Calculated properties

DFT-r2SCAN run on VAl12 (Im-3, No. 204) finished: magnetic moment per atom = 0.1 μB/atom
r²SCAN+rVV10 run on PX-phase PbTiO3 finished: magnetic moment per atom = 0.0 μB/atom
r²SCAN+rVV10 run on InGa2Te3 (C2/m) finished: magnetic moment per atom = 0.0 μB/atom
DFT-r2SCAN run on AgSbTe (Pnma) finished: magnetic moment per atom = 0.0 μB/atom
DFT-r2SCAN run on ThRu3C (Pm-3m, No. 221) finished: magnetic moment per atom = 0.0 μB/atom
DFT-r2SCAN run on Fe3Si (I-42m, No. 121) finished: magnetic moment per atom = 1.8 μB/atom [lab value: Fe3Si (D0_3, Fm-3m): saturation moment per atom = 1.27 μB (6.5 K, bulk, prepared at 800 C)]
DFT-r2SCAN run on Y3As2Te (P-3m1, No. 164) finished: magnetic moment per atom = 0.0 μB/atom
DFT-PBEsol run on TiTa (P4/nmm, No. 129) finished: magnetic moment per atom = 0.0 μB/atom
DFT-r2SCAN run on Y3Au7Si4 (C2/m) finished: magnetic moment per atom = 0.0 μB/atom
DFT-r2SCAN run on LiCa2Nb3O10 (P2_1/c, No. 14) finished: magnetic moment per atom = 0.0 μB/atom
DFT-r2SCAN run on V2Al (Fmmm) (remark: the magnetic order is undecided) finished: magnetic moment per atom = 0.0 μB/atom
r²SCANh run on huntite-type YGa3(BO3)4 finished: magnetic moment per atom = 0.0 μB/atom
DFT-r2SCAN run on HfZrTi2As2 (I4mm, No. 107) finished: magnetic moment per atom = 0.0 μB/atom
DFT-r2SCAN run on Ca6RhPt (P-31c, No. 163) finished: magnetic moment per atom = 0.0 μB/atom
r²SCAN+rVV10 run on Ca4Pd5P5 (Cmcm, No. 63) finished: magnetic moment per atom = 0.0 μB/atom
r²SCAN+rVV10 run on Cu2CdGeTe2Se2 (C2, No. 5) finished: magnetic moment per atom = 0.0 μB/atom